Computed values

Calculations on an O atom (in C2F3O2; bonded to C, and to Hf of the surface; one of 2 alike) of reacted CF3COOH (split into C2F3O2 (on Hf) and H (on O)) on amorphous HfO₂ surface at a coverage of 6.7 OH per nm² (adsorption density 0.84 nm⁻²) with r2SCAN+rVV10 (remark: one small patch, and a learned potential made the glass; other products may be lower) yield an interatomic distance between bonded O and C atoms of 1.26 Å, an oxygen–hafnium bond distance to the surface of 2.30 Å and a height along the surface normal, measured from the adsorbate-free slab's topmost heavy atom of -1.2 Å.
With r2SCAN+rVV10, we obtain for an O atom (bonded to C; 4.3 Å above the adsorbate-free surface's top heavy atom; one of 3 alike) of intact adsorbed W(CO)6 on bare Si(100), with buckled dimers (p(2×2)) (coverage 0.85 per nm²) (remark: at best metastable, as a reacted form is lower) an interatomic distance between bonded O and C atoms of 1.14 Å.
Calculations on the (C_N + Oᵢ) complex in beta-trisilicon tetranitride (q = +2, point group C1) with RPBE at r2SCAN's lattice yield a bond length r(O–C) in the defect centre of 1.387 Å.
Calculations on an O atom (bonded to C and Si, and to Rh of the surface; one of 3 alike) of intact adsorbed Si(OEt)4 on uncovered (111) face of rhodium (adsorption density 1.01 nm⁻²) with r2SCAN+rVV10 yield an interatomic distance between bonded O and C atoms of 1.45 Å, an interatomic distance between bonded O and Si atoms of 1.64 Å, an oxygen–rhodium bond distance to the surface of 2.36 Å and a height along the surface normal, measured from the adsorbate-free slab's topmost heavy atom of 2.4 Å.